Simulation summary

[r2SCAN+rVV10] layered hexagonal (held flat) Al0.67Sc0.33N with Ca on 8.33% of the cation sites and Si on 8.33% of the cation sites, stress-free, one quasi-random Al24Sc16Si4Ca4N48 cell: Q_Bader(Al), mean = 2.50 e, Q_Bader(Sc), mean = 1.88 e, Q_Bader(Si), mean = 3.08 e, Q_Bader(Ca), mean = 1.41 e, Q_Bader(N), mean = -2.25 e
[r2SCAN+rVV10] HfO2 in the tetragonal P42/nmc phase with 6.25% aluminum and 3.12% tungsten substitution on the cation sublattice, stress-free, one quasi-random Hf29Al2WO64 cell (remark: the tetragonal cell is distorted, and is tetragonal only on average): Q_Bader(Al), mean = 2.59 e, Q_Bader(Hf), mean = 2.73 e, Q_Bader(W), mean = 3.14 e, Q_Bader(O), mean = -1.37 e
[r2SCAN+rVV10] zinc blende AlN with Hf on 2.08% of the cation sites and C on 2.08% of the anion sites, stress-free, one quasi-random Al47HfCN47 cell: Q_Bader(Al), mean = 2.49 e, Q_Bader(Hf), mean = 2.17 e, Q_Bader(N), mean = -2.48 e, Q_Bader(C), mean = -2.66 e
[r2SCAN+rVV10] rock salt AlN with C on 2.08% of the anion sites and O on 2.08% of the anion sites, stress-free, Al48CN46O cell: Q_Bader(Al), mean = 2.54 e, Q_Bader(N), mean = -2.55 e, Q_Bader(C), mean = -3.21 e, Q_Bader(O), mean = -1.81 e
[r2SCAN+rVV10] polar orthorhombic HfO2 (space group Pca2_1) with 6.25% of the cations replaced by Al and 6.25% by Ta, clamped to the polar phase's (001) plane at +2% biaxial strain, in its own lowest orientation, one quasi-random Hf28Al2Ta2O64 cell: Q_Bader(Al), mean = 2.60 e, Q_Bader(Hf), mean = 2.73 e, Q_Bader(Ta), mean = 3.04 e, Q_Bader(O), mean = -1.37 e
[r2SCAN+rVV10] Ca/Hf co-doped rocksalt Al0.75Sc0.25N with 4.17% Ca and 4.17% Hf on the cation sites, stress-free, one quasi-random Al32Sc12Hf2Ca2N48 cell: Q_Bader(Al), mean = 2.52 e, Q_Bader(Sc), mean = 1.89 e, Q_Bader(Ca), mean = 1.36 e, Q_Bader(Hf), mean = 2.42 e, Q_Bader(N), mean = -2.31 e
[r2SCAN+rVV10] AlN, layered hexagonal, buckling suppressed by constraint, Y dopant on 33.3% of cation sites, clamped to the wurtzite phase's (0001) plane at +3% biaxial strain, one quasi-random Al32Y16N48 cell: Q_Bader(Al), mean = 2.49 e, Q_Bader(Y), mean = 1.95 e, Q_Bader(N), mean = -2.31 e